Calculated properties

Formula, Symmetry, Functional, Remark, ΔEf [eV/atom]
Ba4 Sb5 Sn2, P2/m, PBEsol, -, -0.8
C2 Ga1 Mo4 Pb1, P-6m2, r²SCAN, -, 0.0
Ba3 Ca1 O8 Rh2, P-3m1, MACE-MPA-0 (machine-learned potential), -, -1.9
C1 Si1 Y3, Pm-3m, LDA, doubtful: it includes the strain energy of another functional's geometry, -0.6
ZrRuFeSn, P-43m, MS0, doubtful: it includes the strain energy of another functional's geometry, -0.5
Bi2 S2 Te1, Immm, HSE06, -, -0.2
Co4 Fe1 Zr1, F-43m, PBEsol, -, -0.2
Ag2 Au1 Sn4, C2/m, PET-OMAD-S (machine-learned potential), -, -0.1